At the HSE06 hybrid DFT level, the (010) surface of Sr3Mg2Au3Sn in Amm2 (13.5 Å film) shows a calculated band gap E_g of 0.00 eV.